First-principles data

## hexagonal AuPt (space group #187)
r2SCAN results
cell volume per atom: 16.4 Å3/atom

## tetragonal Al4La (space group #139)
PET-MAD-S 1.6 (machine-learned potential) results
cell volume per atom: 21.0 Å3/atom

## cubic ZrHfSrBaO6 (space group #216)
SevenNet-l3i5 (machine-learned potential) results
cell volume per atom: 14.8 Å3/atom

## monoclinic CrInNa2O4 (space group #12)
MACE-MPA-0 (machine-learned potential) results
cell volume per atom: 11.9 Å3/atom

## monoclinic MoW6Ta (space group #10), -1% biaxial strain in the (001) plane
PET-OMAD-S (machine-learned potential) results
cell volume per atom: 15.7 Å3/atom

## orthorhombic Pd2Fe3Re3 (space group #38)
PBEsol results
cell volume per atom: 13.1 Å3/atom

## rhombohedral FeRuBi2O6 (space group #146), -1.5% biaxial strain in the (0001) plane
PBEsol results
cell volume per atom: 12.1 Å3/atom

## WTi3O8 (space group Cm), -1.6% biaxial strain in the (001) plane
MACE-MPA-0 (machine-learned potential) results
cell volume per atom: 12.1 Å3/atom